Crystal; Symmetry; Method; Result
Br4LiPa; C2/m; r2SCAN+rVV10; "exfoliation energy 11.7 meV/Å²; exfoliation energy 53 meV/atom; exfoliation energy from a better stacking 11.9 meV/Å²"
AgO7SbSe2; Cmcm; r2SCAN+rVV10; "exfoliation energy 37.7 meV/Å²; exfoliation energy 96 meV/atom; layer ionisation energy 5.13 eV"
ZnIn2S4; P63mc; r2SCAN+rVV10; "exfoliation energy 34.0 meV/Å²; exfoliation energy 63 meV/atom; exfoliation energy from a better stacking 34.8 meV/Å²; layer states at Fermi level 0.07 per eV per atom; layer band overlap 0.03 eV"
InSe3; P1; r2SCAN+rVV10; "exfoliation energy 18.5 meV/Å²; exfoliation energy 79 meV/atom; layer step in vacuum level 0.08 eV; layer thickness between outermost nuclei 4.96 Å; layer spacing in the crystal 6.65 Å"
AsGaSSi; P3m1; r2SCAN+rVV10; "exfoliation energy 15.1 meV/Å²; exfoliation energy 43 meV/atom; exfoliation energy from a better stacking 16.0 meV/Å²; layer step in vacuum level 0.04 eV"
ClSc; R-3m; r2SCAN+rVV10; "exfoliation energy 15.0 meV/Å²; exfoliation energy 39 meV/atom; layer states at Fermi level 0.63 per eV per atom; layer work function 4.15 eV; layer net moment 0.85 μB per formula unit"
ClCuTe2; P2_1/c; r2SCAN+rVV10; "exfoliation energy 21.3 meV/Å²; exfoliation energy 108 meV/atom; layer ionisation energy 5.21 eV"
Br2CuO2Sr2; I4/mmm; r2SCAN+rVV10; "exfoliation energy 19.6 meV/Å²; exfoliation energy 44 meV/atom; layer ionisation energy 6.01 eV; layer electron affinity 5.45 eV"
SeSi; Cmc2_1; r2SCAN+rVV10; "exfoliation energy 16.8 meV/Å²; exfoliation energy 58 meV/atom; layer ionisation energy 4.98 eV; layer electron affinity 4.16 eV"
AlCl3; C2/m; r2SCAN+rVV10; "exfoliation energy 12.1 meV/Å²; exfoliation energy 46 meV/atom; layer ionisation energy 8.28 eV; layer electron affinity 1.99 eV; layer thickness between outermost nuclei 2.65 Å"
AgTa2S4; P-3m1; r2SCAN+rVV10; "exfoliation energy 26.3 meV/Å²; exfoliation energy 37 meV/atom; layer states at Fermi level 0.31 per eV per atom; layer work function 5.81 eV; layer thickness between outermost nuclei 10.09 Å"
Ir2S5Sn; P2/m; r2SCAN+rVV10; "exfoliation energy 19.1 meV/Å²; exfoliation energy 31 meV/atom; layer ionisation energy 6.53 eV"
Na2B2O4(OH)4·6H2O; P-1; r2SCAN+rVV10; "exfoliation energy 39.2 meV/Å²; exfoliation energy 60 meV/atom; layer ionisation energy 5.72 eV; layer electron affinity 0.92 eV; layer thickness between outermost nuclei 4.56 Å"
Cl6IrZn; C2; r2SCAN+rVV10; "exfoliation energy 15.0 meV/Å²; exfoliation energy 60 meV/atom; layer states at Fermi level 0.80 per eV per atom; layer work function 7.05 eV"
FS2SbSr; P-1; r2SCAN+rVV10; "exfoliation energy 22.6 meV/Å²; exfoliation energy 38 meV/atom; layer ionisation energy 5.81 eV; layer electron affinity 3.92 eV"
BiLiOS; Pca2_1; r2SCAN+rVV10; "exfoliation energy 26.9 meV/Å²; exfoliation energy 53 meV/atom; layer ionisation energy 5.18 eV; layer electron affinity 3.36 eV"